Calculated properties

Q: What does PBE0-D3(BJ)//ωB97X-D3(BJ) give for the gas-phase ligand exchange MoBr4 + AlI3 → MoBr3I + AlBrI2 (remark: not checked against measurements)?
A: The molar reaction enthalpy ΔrH at T = 298 K is -9.1 kJ/mol.

Task: estimate the transition-state theory on RPBE with r2SCAN+rVV10's prefactor result for a Nb adatom on Al(111) (remark: the same calculation in r2SCAN+rVV10 missed its lab check on barriers; functionals disagree on its spin; only a scale, as the barrier is under 3 kT).
Answer: k_hop per path along the easiest direction (T = 400 °C) 2.1e+11 s⁻¹

Q: What does HSE give for a defect pair of a N atom occupying an O lattice site and a N atom occupying an O lattice site (N_O–N_O) in polar orthorhombic HfO2 [#29] (charge -1, spin 1/2, on the O site with 3 Hf at a mean 2.10 Å and the O site with 4 Hf at a mean 2.18 Å, about C1 symmetry, nucleus: Hf with 2 N at 2.10 to 2.15 Å and 5 O at 2.12 to 2.21 Å, 2.1 Å from the atom with the most spin) (remark: this charge is never the stable one; the electron may be partly the host's own)?
A: The Voronoi atomic spin population ρ is -0.011 electrons, the s-projected spin magnetization within the atom's PAW sphere is -0.001 electrons, the Np↑ − Np↓ in the atom's PAW sphere is -0.001 electrons and the Nd↑ − Nd↓ in the atom's PAW sphere is -0.012 electrons.

Q: What does LC-ωPBE-D3(BJ)/SMD//B3LYP-D4 give for the breaking of the Si-N bond by OH⁻(aq) in SiN_x modeled as the cluster SiF3-NHSiH3 (4 additional explicit water molecules, 1 M etchant, associative mechanism) (remark: this method missed its lab check; the vibrations don't confirm a saddle)?
A: The free energy of TS1 (Si–O formation with H transfer) relative to the isolated reactants at 25 °C is 28.8 kJ/mol.

Task: estimate the rev-vdW-DF2//r2SCAN+rVV10 result for the etch step (*Si)2(*SiI)SiI + H2O(g) + H2O(g) → (*Si)2(*SiI)Si(OH) + HI(g) + H2O(g) (H2O replacing I, with a second H2O as the proton's relay) on Si(100)-(2×1):I with one I per dimer atom (in-plane cell area of 1.18 nm²) (remark: not checked against measurements; includes the strain of a crowded layer).
Answer: energy change on co-adsorbing the two unreacted molecules (negative means bound) -0.57 eV and overall reaction energy (isolated reactants to isolated products) 0.03 eV

Task: estimate the rev-vdW-DF2 result for Ru at the coincidence interface between Rh(111) and bilayer graphene (solute density one per 0.81 nm², 13:16 coincidence cell, 13.9° rotation, graphene strained by -1.6% and -1.6%) (remark: the same calculation in r2SCAN missed its lab check; an idealized interface, with no sites tried inside the graphene).
Answer: Rice-Wang cohesion enhancement per segregant atom on the graphene fracture face (negative values indicate embrittlement) 5.51 eV

Q: What does r²SCAN give for interstitial Cl in amorphous In-Zn oxide (In:Zn = 5:1) (at a site where it rests at charge -1 as a chloride ion, with Cl bonded to In at 2.65 Å, In at 2.74 Å, In at 2.82 Å, In at 2.93 Å, Fermi level at the conduction band minimum, against ½Cl2) (remark: a learned potential made the glass; not checked against measurements; one site in one model; includes a lasting rearrangement of the glass)?
A: The ΔEf (charge -1) is -0.21 eV.

Q: What does r2SCAN+rVV10 give for a Si dangling bond (backed by three O) near the interface of SiO2 on Si0.5Ge0.5(001) strained to Si (3.6 Å into the amorphous SiO2 from interface 2, total charge 0, reaction: Si-H + HF → Si-F + H2) (remark: one path at one site in one model; the reactants have a lower arrangement; not checked against measurements)?
A: The forward reaction barrier is 1.17 eV and the reaction energy ΔEr (EFS − EIS) is -1.44 eV.